{"compound": "non-crystalline SiO₂ with 4.1 surface OH groups per square nanometer", "system": "MoF6 adsorbed on a full inhibitor layer of (dimethylamino)trimethylsilane (bound by SiMe3(NMe2) + H* → SiC3H9* + C2H7N; 2.8 per nm²), less one molecule per cell,, 1.45 nm² cell, gas at 10 Pa", "method": "transition-state theory on HSE06-D3(BJ)//r2SCAN+rVV10", "remark": "not checked against measurements; one patch of a glass that a learned potential made; the slab has a lower form; with estimated vibrations", "log10 of the fractional coverage of physisorbed or chemisorbed intact molecules in equilibrium with the gas at 400 °C, not counting reactions": -8.9}
{"compound": "a-Si₃N₄ with 4.3 NH₂/nm² and 4.3 NH/nm²", "system": "Mo(CO)6 adsorbed on a full inhibitor layer of HCOOH (bound by HCOOH + NH2* → CHO2* + NH3; 4.3 per nm²), 1.16 nm² cell, gas at 10 Pa", "method": "transition-state theory on r2SCAN+rVV10", "remark": "not checked against measurements; one patch of a glass that a learned potential made; the slab has a lower form; with estimated vibrations", "log10 of the fractional coverage of physisorbed or chemisorbed intact molecules in equilibrium with the gas at 250 °C, not counting reactions": -7.9}
{"compound": "bare cobalt(0001)", "system": "bis(ethylcyclopentadienyl)ruthenium adsorbed on a full inhibitor layer of aniline (bound by aniline → C6H6N* + ½ H2; 2.0 per nm²), less one molecule per cell,, 1.47 nm² cell, gas at 10 Pa", "method": "transition-state theory on optB88-vdW//r2SCAN+rVV10", "remark": "not checked against measurements; with estimated vibrations", "log10 of the fractional coverage of physisorbed or chemisorbed intact molecules in equilibrium with the gas at 250 °C, not counting reactions": -3.8}
{"compound": "bare W(110)", "system": "tetrakis(dimethylamido)molybdenum adsorbed on a full inhibitor layer of (dimethylamino)trimethylsilane (bound by SiMe3(NMe2) → SiC5H14N* + ½ H2; 2.0 per nm²), 1.48 nm² cell, gas at 10 Pa", "method": "transition-state theory on r2SCAN+rVV10", "remark": "not checked against measurements; with estimated vibrations", "log10 of the fractional coverage of physisorbed or chemisorbed intact molecules in equilibrium with the gas at 250 °C, not counting reactions": -9.9}
{"compound": "non-crystalline HfO₂ with 6.7 surface OH groups per square nanometer", "system": "GeH4 adsorbed, 1.19 nm² cell, gas at 10 Pa", "method": "transition-state theory on rev-vdW-DF2//r2SCAN+rVV10", "remark": "not checked against measurements; one patch of a glass that a learned potential made", "log10 of the fractional coverage of physisorbed or chemisorbed intact molecules in equilibrium with the gas at 250 °C, not counting reactions": -7.6}
{"compound": "bare Ru(0001)", "system": "bis(2,4-dimethylpentadienyl)ruthenium adsorbed on a full inhibitor layer of acetylacetone (enol) (bound by Hacac → C5H7O2* + ½ H2; 2.5 per nm²), less one molecule per cell,, 1.57 nm² cell, gas at 10 Pa", "method": "transition-state theory on rev-vdW-DF2//r2SCAN+rVV10", "remark": "not checked against measurements; with estimated vibrations", "log10 of the fractional coverage of physisorbed or chemisorbed intact molecules in equilibrium with the gas at 250 °C, not counting reactions": -7.3}
{"compound": "clean TiN (100) facet", "system": "bis(ethylcyclopentadienyl)ruthenium adsorbed on a full inhibitor layer of N,N-dimethylaniline (bound by PhNMe2 → C8H10N* + ½ H2; 2.2 per nm²), less one molecule per cell,, 1.78 nm² cell, gas at 10 Pa", "method": "transition-state theory on r2SCAN+rVV10", "remark": "not checked against measurements; its electronic state is in doubt; with estimated vibrations", "log10 of the fractional coverage of physisorbed or chemisorbed intact molecules in equilibrium with the gas at 250 °C, not counting reactions": -2.1}
{"compound": "hydroxylated monoclinic ZrO2(-111), with 4.5 bridging OH per nm²", "system": "tetrakis(dimethylamido)hafnium adsorbed on a full inhibitor layer of acetic acid (bound by AcOH + OH* → C2H3O2* + H2O; 4.5 per nm²), less one molecule per cell,, 1.33 nm² cell, gas at 10 Pa", "method": "transition-state theory on optB88-vdW//r2SCAN+rVV10", "remark": "not checked against measurements; with estimated vibrations", "log10 of the fractional coverage of physisorbed or chemisorbed intact molecules in equilibrium with the gas at 250 °C, not counting reactions": -10.0}
{"compound": "bare Mo(110)", "system": "H2 adsorbed on a full inhibitor layer of benzaldehyde (bound by benzaldehyde → C7H5O* + ½ H2; 2.0 per nm²), 1.54 nm² cell, gas at 10 Pa", "method": "transition-state theory on optB88-vdW//r2SCAN+rVV10", "remark": "r2SCAN+rVV10 missed its lab check on layers' densities and losses", "log10 of the fractional coverage of physisorbed or chemisorbed intact molecules in equilibrium with the gas at 250 °C, not counting reactions": -8.8}